First-principles data

1. SrSi4O9 (Pbcm): DFT-r2SCAN enthalpy of formation -3.07 eV atom⁻¹
2. monoclinic CuMg2ScSe4 (Cm): DFT-r2SCAN mass per unit volume 4.35 g cm⁻³, signed distance to the hull of all other phases (positive above) 74 meV atom⁻¹, atomization energy per atom 3.99 eV atom⁻¹
3. rhombohedral Ag2BeGa2O5 (R3m): DFT-r2SCAN enthalpy of formation -1.69 eV atom⁻¹
4. monoclinic Cr7C5 (C2/m): DFT-r2SCAN bulk modulus B 164 GPa
5. rhombohedral SrCa3Hf4O12 (R3c): DFT-r2SCAN V/N 13.2 Å^3/atom
6. hexagonal MgZrRh2 (P63/mmc), (10-12) surface plane: DFT-r2SCAN surface energy 1.62 J/m2
7. cubic Sc2V2O7 (Fd-3m): DFT-r2SCAN mass per unit volume 4.44 g cm⁻³, signed distance to the hull of all other phases (positive above) 73 meV atom⁻¹, atomization energy per atom 6.52 eV atom⁻¹
8. Y9AlSb8 (P-31m): a learned potential, on a structure that the potential relaxed and DFT didn't MLIP-relaxed volume (no DFT relaxation) 28.73 Å^3/atom, formation energy from a machine-learning potential on its own relaxed structure without DFT relaxation -1.168 eV atom⁻¹, energy relative to competing phases from a machine-learning potential, on a geometry optimized with the potential but not with DFT 89 meV atom⁻¹
9. monoclinic Ti2GaGeC (P21/m): DFT-r2SCAN V/N 14.6 Å^3/atom
10. MnCo (Pm-3m), (310) surface: DFT-r2SCAN surface energy 2.33 J/m2
11. tetragonal Hf5As4 (I4/m): DFT-r2SCAN V/N 22.4 Å^3/atom
12. orthorhombic Ca2Ir3Ge5 (Ibam): DFT-r2SCAN enthalpy of formation -0.63 eV atom⁻¹
13. CaFe2Al8Si2 (Cmcm), (001) surface, no spin: DFT-r2SCAN surface energy 1.22 J/m2
14. trigonal Ba2Pt (P-3m1): r2SCAN+rVV10, for its lowest face E_surf 0.27 J/m2, workfunction ϕ 2.62 eV
15. tetragonal NdCoOsSi2 (I-4m2): DFT-r2SCAN (remark: 4f moments left out) net spin moment 0.00 μB/atom
16. tetragonal CsPd2As2 (I4/mmm): DFT-r2SCAN computed band-gap energy 0.00 eV